Calculations on NaLiAu2Pb2Te4 (P2) (uniaxial strain ∥ [100]: -1%) with HSE06 yield a lowest q = 0 optical phonon frequency ν_opt (minus sign if imaginary) of 25.48 cm⁻¹. With PET-MAD-S 1.6 (machine-learned potential), we obtain for Na2AgAuF4 (Pm) a formation enthalpy of -1.92 eV atom⁻¹. Calculations on ordered In0.75Al0.25P (I-42m) ((100)-plane biaxial strain: -2.4%) with PBEsol yield a mean atomic volume of 23.5 Å³/atom. With HSE06, we obtain for NaBaSb (P4/nmm) a theoretical min. direct gap of 1.157 eV. Calculations on Fe6AlGe (P4/mmm) with r2SCAN yield a D(E) averaged from about 0.2 eV below to about 0.2 eV above EF of 0.437 states/eV per atom, a spin polarisation near the Fermi level of 12.64 % and a largest atomic spin magnetic moment of 2.646 μB. With HSE06+D3(BJ), we obtain for TaNb2Te6H3 (Cm) (remark: doubtful) a CBM effective mass of 0.37 m0. Calculations on Cs2Rb2AuIBr2 (Cmmm) with r2SCAN yield an average distance between I and its 6 nearest neighbours of 3.717 Å. Calculations on ordered In0.5Ga0.5Te (Cm) with PBEsol yield a max. Γ phonon freq. (computed cell) of 224.2 cm⁻¹. Calculations on InGaAl2N4 (R3m) ((0001)-plane biaxial strain: -3.6%) with PBEsol yield a strain energy of 41.03 meV per atom and an average in-plane stress (tensile positive) of -15.87 GPa. With HSE06, we obtain for Al3GaN2AsP (Cm) a D(E) averaged from about 0.4 eV below to about 0.4 eV above EF of 0.081 states/eV per atom and an energy relative to the composition-weighted average of Al3GaN2As2 and Al3GaN2P2 in their Cmm2 forms of 4.634 meV per atom. Calculations on ZnSnCl6 (R-3) with SevenNet-l3i5 (machine-learned potential) (remark: without LO-TO splitting) yield a top zone-centre optical mode of 291 cm⁻¹. With PBEsol, we obtain for YIrRh2C (P4/mmm) a lowest q = 0 optical phonon frequency ν_opt (minus sign if imaginary) of 87.30 cm⁻¹. Calculations on AlLaSn (P63/mmc) with HSE06 yield a bulk modulus K of 66 GPa. Calculations on Sc4AlN5 (Immm) with PBEsol (remark: doubtful: the gap is so narrow that the bands may be crossed or inverted) yield a theoretical min. direct gap of 0.722 eV. With WC, we obtain for D019 MoIr3 ((11-20)-plane biaxial strain: -1.2%) a D(E) averaged from about 0.2 eV below to about 0.2 eV above EF of 0.586 states/eV per atom. With PBEsol, we obtain for Co2Fe (C2/c) a lowest q = 0 optical phonon frequency ν_opt (minus sign if imaginary) of 94.21 cm⁻¹.